SrMgZnGa₂ [I-4m2], at 1 GPa
functional: r²SCAN
average volume per atom: 21.5 A^3/atom

ordered Mg₀.₇₅Zn₀.₂₅O [Cmmm]
functional: GGA-PBEsol
average volume per atom: 9.4 A^3/atom

MoCl₆ [P-31m], at 0.5 GPa
functional: HSE06+D3
lowest zone-center optical phonon frequency (negative if imaginary): 55.80 cm⁻¹

NiCuIn4 [P4/mmm], at 3 GPa
functional: r²SCAN
average volume per atom: 19.4 A^3/atom

Cs₂KInBr₂Cl₂ [P2/m]
functional: PET-OMAD-S (machine-learned potential)
average volume per atom: 37.8 A^3/atom

AuCuSb [F-43m], on the lattice of AuSnSb
functional: DFT-LDA
remark: without LO-TO splitting
ω_max(Γ): 91 cm⁻¹

ZnSn₂ [Fm-3m]
functional: HSE
remark: without LO-TO splitting
ω_max(Γ): 118 cm⁻¹

SrPtO₃ [Imma], +1% biaxial strain in the (100) plane
functional: GGA-PBEsol
average volume per atom: 12.5 A^3/atom

HfS2 [R-3m]
functional: HSE06+D3
lattice constant a: 3.618 Å
lattice constant c: 18.41 Å
mass density: 5.790 g/cm³
⟨dNN⟩: 2.533 Å
shortest Hf–neighbor distance in the first coordination shell: 2.533 Å
longest center-to-vertex distance in the Hf coordination polyhedron: 2.533 Å
experimental value: HfS2 (hexagonal, P-3m1): density 6 g/cm³

V2Ni [Fmmm], +1% biaxial strain in the (010) plane
functional: HSE
calculated band gap: 0.00 eV

Zr₃GeO₈ [P-43m]
functional: r²SCAN
electron band mass: 2.32 m_0

CdHgZn₂Te₄ [P-4m2]
functional: SevenNet-l3i5 (machine-learned potential)
remark: without LO-TO splitting
ω_max(Γ): 172 cm⁻¹

CsNaMg₂SbAs [Imm2]
functional: DFT-LDA
reciprocal of the direction-averaged inverse hole effective mass: 0.521 m_0
E_mix (ref. CsNaMg₂Sb₂ and CsNaMg₂As₂, both P4mm): 7.796 meV atom⁻¹

NaPS2 [C2/c], on the lattice of NaAsS2
functional: N12
lowest zone-center optical phonon frequency (negative if imaginary): -183.3 cm⁻¹

K₃Zn₂F₇ [I4/mmm]
functional: r2SCAN50
calculated Eg^dir: 12.11 eV

K₄InI₃Br₂ [C2/m]
functional: SCAN0
remark: doubtful: it includes the strain energy of another functional's geometry
E_mix (ref. K₄InBr₅ and K₄InI₅, both I4/m): 8.557 meV atom⁻¹